Crystal; Symmetry; Case; Functional; Result
Os₂BSb; P2₁, monoclinic; -; RPBE; ΔEf 0.43 eV atom⁻¹
ordered CuIn₀.₅Ga₀.₅O₂; P3̄m1, trigonal; -1.2% uniaxial strain parallel to [11̄00]; GGA-PBEsol; calculated direct band gap 0.982 eV
ordered Sn₀.₁₂₅Si₀.₈₇₅C; P3m1, trigonal; -; AM05; calculated direct band gap 2.444 eV
SnSi2O6; C2; -0.8% biaxial strain in the (001) plane; GGA-PBEsol; average volume per atom 13.9 Å3/atom
CsRbBr2; P-3m1; -; GGA-PBEsol; average volume per atom 43.2 Å3/atom
Cd2HfSnO6; I4/m; -; GGA-PBE; "theoretical density 7.925 g/cc; mean nearest-neighbor separation 2.131 Å; lattice parameter a 5.677 Å; c-axis length 8.037 Å; mean distance d_avg of the 8 nearest atoms from the Cd site 2.635 Å"
LiMgAlF₆; P312, trigonal; -; GW (G0W0 from PBEsol); calculated Eg 12.25 eV
TiGeO₄; Cmmm, orthorhombic; biaxially strained by -1% in the (100) plane; rigid-ion Morse (force field); average volume per atom 9.8 Å3/atom
MoSeTe; P3̄m1, trigonal; -; PBE+rVV10L; ΔEf -0.44 eV atom⁻¹
SnS₂O₆; Pa3̄, cubic; -; SevenNet-l3i5 (machine-learned potential); ΔEf -1.23 eV atom⁻¹
MgCdZnO₃; Imm2, orthorhombic; -; GGA-PBE; softest optical mode frequency at q = 0 (negative if unstable) 81.34 cm^-1
CdZnSe2; P3m1; at 4 GPa; GGA-PBEsol; "lattice parameter a 4.029 Å; c-axis length 6.724 Å; theoretical density 5.897 g/cc; mean nearest-neighbor separation 2.443 Å; smallest first-neighbour distance of selenium 2.393 Å; longest Se–X distance (X = first-shell neighbor) 2.566 Å"
Mg5ZnSe6; R3; -; GGA-PBE; "lattice parameter a 7.313 Å; c-axis length 20.50 Å; theoretical density 3.468 g/cc; mean nearest-neighbor separation 2.547 Å"
ordered In₀.₆Al₀.₄P₀.₄As₀.₆; R3m, rhombohedral; -; PBE0; calculated Eg 1.99 eV
Sn₃N₄; I4̄3d, cubic; -; PBE+D3(BJ); E − E(Fd3̄m) 154.6 meV per atom
BaSnO₂; P4mm, tetragonal; with the lattice vectors of PbSnO₂; r2SCAN+rVV10; calculated direct band gap 1.625 eV